{"compound": "VNi15Al4", "space_group": "P4/mmm", "method": "DFT (r2SCAN)", "spin polarisation of the current, negative for the minority spin [%]": 22, "lowest plasma frequency of any direction [eV]": 1.66, "highest plasma frequency of any direction [eV]": 2.75, "resistivity times mean free path [10⁻¹⁶ Ω m²]": 23.0, "resistivity times mean free path, along the best axis [10⁻¹⁶ Ω m²]": 18.0, "resistivity times mean free path, along the worst axis [10⁻¹⁶ Ω m²]": 50.9}
{"compound": "UPd2Al3", "space_group": "P6/mmm", "method": "DFT (r2SCAN)", "spin polarisation of the current, negative for the minority spin [%]": 0.00, "lowest plasma frequency of any direction [eV]": 3.42, "highest plasma frequency of any direction [eV]": 4.52, "resistivity times mean free path [10⁻¹⁶ Ω m²]": 20.7, "resistivity times mean free path, along the best axis [10⁻¹⁶ Ω m²]": 17.0, "resistivity times mean free path, along the worst axis [10⁻¹⁶ Ω m²]": 23.2}
{"compound": "Ta2FeAl3", "space_group": "P63/mmc", "method": "DFT (r2SCAN)", "spin polarisation of the current, negative for the minority spin [%]": 0.00, "lowest plasma frequency of any direction [eV]": 2.57, "highest plasma frequency of any direction [eV]": 2.66, "resistivity times mean free path [10⁻¹⁶ Ω m²]": 25.7, "resistivity times mean free path, along the best axis [10⁻¹⁶ Ω m²]": 24.8, "resistivity times mean free path, along the worst axis [10⁻¹⁶ Ω m²]": 26.1}
{"compound": "TiRh4In3", "space_group": "I4/mmm", "method": "DFT (r2SCAN)", "spin polarisation of the current, negative for the minority spin [%]": 0.00, "lowest plasma frequency of any direction [eV]": 3.03, "highest plasma frequency of any direction [eV]": 5.22, "resistivity times mean free path [10⁻¹⁶ Ω m²]": 15.9, "resistivity times mean free path, along the best axis [10⁻¹⁶ Ω m²]": 8.1, "resistivity times mean free path, along the worst axis [10⁻¹⁶ Ω m²]": 30.8}
{"compound": "Pr2Cu5Al5", "space_group": "Pmmm", "method": "DFT (r2SCAN)", "spin polarisation of the current, negative for the minority spin [%]": 0.00, "lowest plasma frequency of any direction [eV]": 3.46, "highest plasma frequency of any direction [eV]": 4.22, "resistivity times mean free path [10⁻¹⁶ Ω m²]": 16.8, "resistivity times mean free path, along the best axis [10⁻¹⁶ Ω m²]": 14.1, "resistivity times mean free path, along the worst axis [10⁻¹⁶ Ω m²]": 20.0}
{"compound": "Co3Si2", "space_group": "P-3m1", "method": "DFT (r2SCAN)", "spin polarisation of the current, negative for the minority spin [%]": 0.00, "lowest plasma frequency of any direction [eV]": 4.18, "highest plasma frequency of any direction [eV]": 5.02, "resistivity times mean free path [10⁻¹⁶ Ω m²]": 12.0, "resistivity times mean free path, along the best axis [10⁻¹⁶ Ω m²]": 10.8, "resistivity times mean free path, along the worst axis [10⁻¹⁶ Ω m²]": 15.3}
{"compound": "Mn3Co4Ge", "space_group": "R-3m", "method": "DFT (r2SCAN)", "spin polarisation of the current, negative for the minority spin [%]": 100, "lowest plasma frequency of any direction [eV]": 2.37, "highest plasma frequency of any direction [eV]": 2.90, "resistivity times mean free path [10⁻¹⁶ Ω m²]": 19.4, "resistivity times mean free path, along the best axis [10⁻¹⁶ Ω m²]": 17.6, "resistivity times mean free path, along the worst axis [10⁻¹⁶ Ω m²]": 24.1}
{"compound": "FeCo4Al3", "space_group": "P4/mmm", "method": "DFT (r2SCAN)", "spin polarisation of the current, negative for the minority spin [%]": 55, "lowest plasma frequency of any direction [eV]": 3.66, "highest plasma frequency of any direction [eV]": 3.92, "resistivity times mean free path [10⁻¹⁶ Ω m²]": 18.8, "resistivity times mean free path, along the best axis [10⁻¹⁶ Ω m²]": 18.1, "resistivity times mean free path, along the worst axis [10⁻¹⁶ Ω m²]": 20.5}
{"compound": "NiCuAl", "space_group": "Cmcm", "method": "DFT (r2SCAN)", "spin polarisation of the current, negative for the minority spin [%]": 0.00, "lowest plasma frequency of any direction [eV]": 4.97, "highest plasma frequency of any direction [eV]": 7.19, "resistivity times mean free path [10⁻¹⁶ Ω m²]": 10.9, "resistivity times mean free path, along the best axis [10⁻¹⁶ Ω m²]": 7.8, "resistivity times mean free path, along the worst axis [10⁻¹⁶ Ω m²]": 15.1}
{"compound": "Cu", "space_group": "Fm-3m", "method": "DFT (r2SCAN)", "spin polarisation of the current, negative for the minority spin [%]": 0.00, "lowest plasma frequency of any direction [eV]": 9.25, "highest plasma frequency of any direction [eV]": 9.25, "resistivity times mean free path [10⁻¹⁶ Ω m²]": 6.6, "resistivity times mean free path, along the best axis [10⁻¹⁶ Ω m²]": 6.6, "resistivity times mean free path, along the worst axis [10⁻¹⁶ Ω m²]": 6.6}
{"compound": "purple plague (AuAl2)", "space_group": "Fm-3m", "method": "DFT (r2SCAN)", "spin polarisation of the current, negative for the minority spin [%]": 0.00, "lowest plasma frequency of any direction [eV]": 7.77, "highest plasma frequency of any direction [eV]": 7.77, "resistivity times mean free path [10⁻¹⁶ Ω m²]": 10.1, "resistivity times mean free path, along the best axis [10⁻¹⁶ Ω m²]": 10.1, "resistivity times mean free path, along the worst axis [10⁻¹⁶ Ω m²]": 10.1}
{"compound": "TaRh", "space_group": "Pmma", "method": "DFT (r2SCAN)", "spin polarisation of the current, negative for the minority spin [%]": 0.00, "lowest plasma frequency of any direction [eV]": 3.99, "highest plasma frequency of any direction [eV]": 6.03, "resistivity times mean free path [10⁻¹⁶ Ω m²]": 8.9, "resistivity times mean free path, along the best axis [10⁻¹⁶ Ω m²]": 6.6, "resistivity times mean free path, along the worst axis [10⁻¹⁶ Ω m²]": 13.8}
{"compound": "Y2Ni15Cu2", "space_group": "R-3m", "method": "DFT (r2SCAN)", "spin polarisation of the current, negative for the minority spin [%]": 53, "lowest plasma frequency of any direction [eV]": 3.08, "highest plasma frequency of any direction [eV]": 3.13, "resistivity times mean free path [10⁻¹⁶ Ω m²]": 14.8, "resistivity times mean free path, along the best axis [10⁻¹⁶ Ω m²]": 13.8, "resistivity times mean free path, along the worst axis [10⁻¹⁶ Ω m²]": 15.3}
{"compound": "Er3NiAl3Ge2", "space_group": "P-62m", "method": "DFT (r2SCAN)", "spin polarisation of the current, negative for the minority spin [%]": 0.00, "lowest plasma frequency of any direction [eV]": 2.85, "highest plasma frequency of any direction [eV]": 3.38, "resistivity times mean free path [10⁻¹⁶ Ω m²]": 23.1, "resistivity times mean free path, along the best axis [10⁻¹⁶ Ω m²]": 20.4, "resistivity times mean free path, along the worst axis [10⁻¹⁶ Ω m²]": 31.4}
{"compound": "LaRh6Ge3Si", "space_group": "P-6m2", "method": "DFT (r2SCAN)", "spin polarisation of the current, negative for the minority spin [%]": 0.00, "lowest plasma frequency of any direction [eV]": 3.07, "highest plasma frequency of any direction [eV]": 3.46, "resistivity times mean free path [10⁻¹⁶ Ω m²]": 21.8, "resistivity times mean free path, along the best axis [10⁻¹⁶ Ω m²]": 19.6, "resistivity times mean free path, along the worst axis [10⁻¹⁶ Ω m²]": 23.0}
{"compound": "hexagonal Laves phase MgIr2", "method": "DFT (r2SCAN)", "spin polarisation of the current, negative for the minority spin [%]": 0.00, "lowest plasma frequency of any direction [eV]": 4.14, "highest plasma frequency of any direction [eV]": 4.63, "resistivity times mean free path [10⁻¹⁶ Ω m²]": 11.1, "resistivity times mean free path, along the best axis [10⁻¹⁶ Ω m²]": 10.9, "resistivity times mean free path, along the worst axis [10⁻¹⁶ Ω m²]": 11.5}
{"compound": "Co2TiGa", "space_group": "Fm-3m", "method": "DFT (r2SCAN)", "spin polarisation of the current, negative for the minority spin [%]": 0.00, "lowest plasma frequency of any direction [eV]": 3.80, "highest plasma frequency of any direction [eV]": 3.80, "resistivity times mean free path [10⁻¹⁶ Ω m²]": 18.1, "resistivity times mean free path, along the best axis [10⁻¹⁶ Ω m²]": 18.1, "resistivity times mean free path, along the worst axis [10⁻¹⁶ Ω m²]": 18.1}
{"compound": "GdMnAl4", "space_group": "Pmma", "method": "DFT (r2SCAN)", "spin polarisation of the current, negative for the minority spin [%]": -3, "lowest plasma frequency of any direction [eV]": 2.66, "highest plasma frequency of any direction [eV]": 2.75, "resistivity times mean free path [10⁻¹⁶ Ω m²]": 30.5, "resistivity times mean free path, along the best axis [10⁻¹⁶ Ω m²]": 29.3, "resistivity times mean free path, along the worst axis [10⁻¹⁶ Ω m²]": 33.0}
{"compound": "ScCu3Al2", "space_group": "P63/mmc", "method": "DFT (r2SCAN)", "spin polarisation of the current, negative for the minority spin [%]": 0.00, "lowest plasma frequency of any direction [eV]": 2.75, "highest plasma frequency of any direction [eV]": 5.46, "resistivity times mean free path [10⁻¹⁶ Ω m²]": 15.4, "resistivity times mean free path, along the best axis [10⁻¹⁶ Ω m²]": 11.4, "resistivity times mean free path, along the worst axis [10⁻¹⁶ Ω m²]": 50.6}
{"compound": "Mn3Co3Ga2", "space_group": "R3m", "method": "DFT (r2SCAN)", "spin polarisation of the current, negative for the minority spin [%]": 79, "lowest plasma frequency of any direction [eV]": 2.07, "highest plasma frequency of any direction [eV]": 3.43, "resistivity times mean free path [10⁻¹⁶ Ω m²]": 21.5, "resistivity times mean free path, along the best axis [10⁻¹⁶ Ω m²]": 17.2, "resistivity times mean free path, along the worst axis [10⁻¹⁶ Ω m²]": 42.9}
{"compound": "Cu6Al5", "space_group": "Cmmm", "method": "DFT (r2SCAN)", "spin polarisation of the current, negative for the minority spin [%]": 0.00, "lowest plasma frequency of any direction [eV]": 5.89, "highest plasma frequency of any direction [eV]": 6.88, "resistivity times mean free path [10⁻¹⁶ Ω m²]": 13.5, "resistivity times mean free path, along the best axis [10⁻¹⁶ Ω m²]": 10.9, "resistivity times mean free path, along the worst axis [10⁻¹⁶ Ω m²]": 15.3}
{"compound": "Fe3Co7", "space_group": "C2/m", "method": "DFT (r2SCAN)", "spin polarisation of the current, negative for the minority spin [%]": 64, "lowest plasma frequency of any direction [eV]": 7.03, "highest plasma frequency of any direction [eV]": 7.30, "resistivity times mean free path [10⁻¹⁶ Ω m²]": 7.2, "resistivity times mean free path, along the best axis [10⁻¹⁶ Ω m²]": 6.5, "resistivity times mean free path, along the worst axis [10⁻¹⁶ Ω m²]": 7.8}
{"compound": "Sc3Rh4Cu", "space_group": "R-3m", "method": "DFT (r2SCAN)", "spin polarisation of the current, negative for the minority spin [%]": 0.00, "lowest plasma frequency of any direction [eV]": 3.88, "highest plasma frequency of any direction [eV]": 4.14, "resistivity times mean free path [10⁻¹⁶ Ω m²]": 15.9, "resistivity times mean free path, along the best axis [10⁻¹⁶ Ω m²]": 15.8, "resistivity times mean free path, along the worst axis [10⁻¹⁶ Ω m²]": 16.1}
{"compound": "Ca5Al5Sn", "space_group": "P-6m2", "method": "DFT (r2SCAN)", "spin polarisation of the current, negative for the minority spin [%]": 0.00, "lowest plasma frequency of any direction [eV]": 2.58, "highest plasma frequency of any direction [eV]": 2.59, "resistivity times mean free path [10⁻¹⁶ Ω m²]": 33.1, "resistivity times mean free path, along the best axis [10⁻¹⁶ Ω m²]": 31.4, "resistivity times mean free path, along the worst axis [10⁻¹⁶ Ω m²]": 37.0}